DFT results

At the r2SCAN+D4+SOC level, the neutral In vacancy (site 4 of 4) in In4GaAs3Sb2 (space group No. 8) (pure-element reservoirs, 30-atom supercell) (remark: doubtful: it includes the strain energy of another functional's geometry) shows an E_f of 3.3 eV. At the r²SCAN level, a neutral As-on-Al antisite (next to 1 As and 3 Sb) in In4Al4As3Sb5 (space group Cm) (32-atom cell, from the pure elements) shows an E_f of 1.9 eV. According to rMS-RPBEl, the neutral Cd vacancy (site 5 of 6) in Cd6HgTe7 (space group No. 160) (pure-element reservoirs, 42-atom supercell) (remark: doubtful: it includes the strain energy of another functional's geometry) has an E_f of 2.5 eV. At the r2SCAN+rVV10 level, a neutral S-on-Si antisite in Cs2SiS3 (space group C2/m) (36-atom cell, from the pure elements) shows an E_f of 3.9 eV. At the PBEsol level, the neutral Si vacancy (site 1 of 8) in ordered Si0.5Ge0.1875Sn0.3125 (space group No. 1) (pure-element reservoirs, 32-atom supercell) shows an E_f of 1.5 eV. At the HSE06 level, the neutral Au vacancy in Ti3AuN2 (space group No. 194) (pure-element reservoirs, 48-atom supercell) (remark: doubtful: it includes the strain energy of another functional's geometry) shows an E_f of 2.1 eV. According to rSCAN, the neutral Sc vacancy in scandium arsenide (ScAs) (space group No. 194) (scandium-rich, 32 atoms/cell) (remark: doubtful: it includes the strain energy of another functional's geometry) has an E_f of 5.7 eV. According to r²SCAN, the neutral Se vacancy (site 1 of 3) in SnGe4Se3Te2 (space group No. 8) (pure-element reservoirs, 30-atom supercell) has an E_f of 2.4 eV. According to PET-OMAD-S (machine-learned potential), a neutral N interstitial in Ta4AlS8 (space group I-4m2) (26-atom cell, from the pure elements) has an E_f of 1.2 eV. At the r²SCAN level, the neutral Ta vacancy (site 1 of 2) in TaWMoP3 (space group No. 25) (pure-element reservoirs, 48-atom supercell) shows an E_f of 3.1 eV. According to PBEsol, the neutral Ti vacancy (site 2 of 2) in Ti3CrN4 (space group No. 47) (pure-element reservoirs, 32-atom supercell) has an E_f of 3.4 eV. At the HSE06 level, a neutral Sb vacancy in Ta2NbSb (space group P42/mmc) (32-atom cell, from the pure elements) (remark: doubtful: it includes the strain energy of another functional's geometry) shows an E_f of 5.9 eV. According to PET-OMat-S+D3(BJ) (machine-learned potential), neutral antisite P on the Sb sublattice in ordered InP0.6Sb0.4 (space group No. 5) (pure-element reservoirs, 40-atom supercell) has an E_f of -0.2 eV. At the r2SCAN+D3(BJ) level, a neutral H interstitial in Ti6Bi2N (space group P-3m1) (27-atom cell, from the pure elements) shows an E_f of -0.9 eV. At the PBEsol level, neutral antisite Tl on the Zn sublattice in LiTlZnSe2 (space group No. 12) (pure-element reservoirs, 30-atom supercell) (remark: doubtful) shows an E_f of 1.4 eV. According to SevenNet-l3i5 (machine-learned potential), a neutral Al-on-Fe antisite in FeAl2B2 (space group P4/mbm) (40-atom cell, from the pure elements) has an E_f of 2.4 eV. At the rev-vdW-DF2 level, the neutral Ga vacancy in La2Ir3Ga (space group No. 166) (pure-element reservoirs, 24-atom supercell) (remark: doubtful: it includes the strain energy of another functional's geometry) shows an E_f of 2.6 eV. According to PBEsol, neutral interstitial H in YRu2Zn2C (space group No. 123) (pure-element reservoirs, 24-atom supercell) has an E_f of -0.1 eV. According to HSE06, neutral antisite Pd on the Ru sublattice in Nb2RuPd5 (space group No. 55) (pure-element reservoirs, 32-atom supercell) (remark: doubtful: it includes the strain energy of another functional's geometry) has an E_f of 0.6 eV. According to r²SCAN, the neutral Ag vacancy in tetragonal CsAgCl2 (pure-element reservoirs, 32-atom supercell) has an E_f of 1.0 eV. At the PBEsol level, the neutral Mg vacancy (14-fold site) in Mg5AgZn2 (space group No. 69) (pure-element reservoirs, 32-atom supercell) shows an E_f of 1.3 eV. According to r²SCAN, the neutral Pd vacancy (site 1 of 5) in Pd12CuSb3 (space group No. 123) (pure-element reservoirs, 32-atom supercell) has an E_f of 1.3 eV. At the PBEsol level, the neutral S vacancy in Mo3InS3 (space group No. 176) (pure-element reservoirs, 28-atom supercell) shows an E_f of 3.2 eV. According to mBEEF, the neutral Ge vacancy (site 3 of 4) in ordered Sn0.2Ge0.8 (space group No. 12) (tin-rich, 30 atoms/cell) (remark: doubtful: it includes the strain energy of another functional's geometry) has an E_f of 2.5 eV.